formula	symmetry	system	method	remark	result
Sr$_{5}$Zr$_{3}$Si$_{8}$	C2	-	vdW-DF-cx	-	density of states within about 0.4 eV of the Fermi level 0.665 states/eV per atom
V$_{12}$AlSn$_{3}$	Pmmm	+0.75% biaxial strain in the (100) plane	DFT (PBE)	doubtful	density of states within about 0.4 eV of the Fermi level 1.274 states/eV per atom
ordered Ga$_{0.5}$Al$_{0.5}$Sb	P3m1	-	DFT (PBE)	-	formation energy -0.2 eV/atom
CdZn$_{5}$S$_{6}$	R3m	-1% uniaxial strain along [0001]	DFT (PBEsol)	-	mean transverse strain 0.275 %